Simulation summary

r2SCAN run on Ti2NbSr3O9 [P-3m1, trigonal] finished: density of states N(E) averaged over approximately EF ± 0.4 eV = 0.194 states/eV per atom
BEEF-vdW run on NiTa [P4/mmm, tetragonal], V_Ni^{×}, 32-atom cell finished: density of states N(E) averaged over approximately EF ± 0.4 eV = 0.939 states/eV per atom
HSE06 run on ZnCuRhY3Mg3 [P3, trigonal], La_Y, 1 in 9 finished: density of states N(E) averaged over approximately EF ± 0.4 eV = 0.656 states/eV per atom
HSE06 run on Ni2PtRuSi8 [P-1, triclinic], Li_Ni, 1 in 6 finished: density of states N(E) averaged over approximately EF ± 0.4 eV = 0.202 states/eV per atom
r2SCAN run on Bi6Sb3AsSe4 [P1, triclinic] finished: density of states N(E) averaged over approximately EF ± 0.4 eV = 0.298 states/eV per atom, energy relative to the composition-weighted average of Bi3Sb2Se2 and Bi3As2Se2 in their C2/m forms = 4.789 meV atom⁻¹
MS2 run on PbSO [P2_13, cubic] (remark: doubtful: the average over energy may be far from the value at the Fermi level itself, and can even change the other way) finished: density of states N(E) averaged over approximately EF ± 0.4 eV = 0.616 states/eV per atom
r2SCAN run on Co3PtPd [R3m] finished: density of states N(E) averaged over approximately EF ± 0.4 eV = 0.907 states/eV per atom, spin polarization near EF = -68.00 %, largest atomic spin magnetic moment = 2.112 μB
PBEsol run on Na3N [Pm-3m] finished: density of states N(E) averaged over approximately EF ± 0.4 eV = 0.686 states/eV per atom
r2SCAN run on In9AgNi5 [P31m, trigonal], Cd_In (next to 1 Ag, 6 In and 4 Ni), 5.56% Cd finished: density of states N(E) averaged over approximately EF ± 0.4 eV = 0.315 states/eV per atom
HSEsol run on AlZn7Ba2 [P-4m2, tetragonal], Au_Zn (site 4 of 5), 7.14% Au finished: density of states N(E) averaged over approximately EF ± 0.4 eV = 0.525 states/eV per atom
HSE12s run on Cu3PtSr2As4 [P-4m2, tetragonal], Pb_As (site 2 of 3), 6.25% Pb finished: density of states N(E) averaged over approximately EF ± 0.4 eV = 0.311 states/eV per atom
HSE06 run on ZnRh2Ge [P4/mmm, tetragonal] finished: density of states N(E) averaged over approximately EF ± 0.4 eV = 0.293 states/eV per atom
HSE06 run on D022 Al3Ti, Mo_Al (site 2 of 2), 1 in 27 finished: density of states N(E) averaged over approximately EF ± 0.4 eV = 0.368 states/eV per atom
r2SCAN run on NbCoAl [Amm2], neutral Nb vacancy (next to 5 Al, 7 Co and 4 Nb), 36-atom cell finished: density of states N(E) averaged over approximately EF ± 0.4 eV = 0.852 states/eV per atom
r2SCAN run on AuPd2Pt9 [P4/mmm, tetragonal], V_Pt^{×} (site 2 of 4), 24-atom cell finished: density of states N(E) averaged over approximately EF ± 0.4 eV = 1.300 states/eV per atom
HSE06 run on NbZr3Si4C8 [Pm, monoclinic], B_C (site 1 of 8), 1 in 16 finished: density of states N(E) averaged over approximately EF ± 0.4 eV = 0.128 states/eV per atom
HISS run on Zr3PdNi3As4 [Pm] finished: density of states N(E) averaged over approximately EF ± 0.4 eV = 0.162 states/eV per atom
r2SCAN run on Zr3Se2 [Fmmm, orthorhombic] finished: density of states N(E) averaged over approximately EF ± 0.4 eV = 0.417 states/eV per atom
PBEsol run on Nb9Te16Se2 [P1, triclinic], close pair finished: density of states N(E) averaged over approximately EF ± 0.4 eV = 0.412 states/eV per atom, pair binding energy (negative = bound) = -0.068 eV
TM run on GaMo2C MAX phase finished: density of states N(E) averaged over approximately EF ± 0.4 eV = 0.595 states/eV per atom
LDA run on RbTcF6 [R-3m] (remark: doubtful: the average over energy may be far from the value at the Fermi level itself, and can even change the other way) finished: density of states N(E) averaged over approximately EF ± 0.4 eV = 1.033 states/eV per atom
mTASK run on Pt3CaP [Pm, monoclinic], Pt_Ca^{×}, 30-atom cell finished: density of states N(E) averaged over approximately EF ± 0.4 eV = 0.345 states/eV per atom
r2SCAN run on CoRh2Fe [I-4m2, tetragonal], V_Co^{×}, 32-atom cell finished: density of states N(E) averaged over approximately EF ± 0.4 eV = 0.994 states/eV per atom, spin polarization near EF = -23.59 %, largest atomic spin magnetic moment = 3.315 μB
r2SCAN run on Ni9GeSb2 [P4/mmm, tetragonal], Pt_Ni (site 4 of 4), 5.56% Pt finished: density of states N(E) averaged over approximately EF ± 0.4 eV = 0.677 states/eV per atom
BEEF-vdW run on Co3U2Si [P6_3/mmc, hexagonal], Ni_Co, 16.7% Ni finished: density of states N(E) averaged over approximately EF ± 0.4 eV = 1.480 states/eV per atom, spin polarization near EF = 34.02 %
LDA run on AlWO4 [Cmmm, orthorhombic], Au_W, 1 in 4 finished: density of states N(E) averaged over approximately EF ± 0.4 eV = 0.238 states/eV per atom
rev-vdW-DF2 run on Zr2HfS2Te2Se2 [Cm, monoclinic] finished: density of states N(E) averaged over approximately EF ± 0.4 eV = 0.221 states/eV per atom
r2SCAN+SOC run on NbTiSi [P31m, trigonal], W_Ti, 1 in 9 finished: density of states N(E) averaged over approximately EF ± 0.4 eV = 0.750 states/eV per atom
r2SCAN+D3(BJ) run on Ga6MoHf [P4/mmm, tetragonal], Ta_Hf, 1 in 4 finished: density of states N(E) averaged over approximately EF ± 0.4 eV = 0.364 states/eV per atom
r2SCAN run on V12Ir3Rh [Fm-3] finished: density of states N(E) averaged over approximately EF ± 0.4 eV = 0.748 states/eV per atom, energy relative to the composition-weighted average of V3Ir and V3Rh in their Pm-3n forms = 0.178 meV atom⁻¹
r2SCAN+rVV10 run on InFe4Ti [F-43m, cubic], Ti_In^{×}, 24-atom cell (remark: doubtful) finished: density of states N(E) averaged over approximately EF ± 0.4 eV = 0.647 states/eV per atom, spin polarization near EF = -24.39 %, total spin moment per cell = 30.15 μB, largest atomic spin magnetic moment = 2.482 μB
HSE12s run on B2 AlPd [Pm-3m, cubic], Nb_Pd, 1 in 16 finished: density of states N(E) averaged over approximately EF ± 0.4 eV = 0.280 states/eV per atom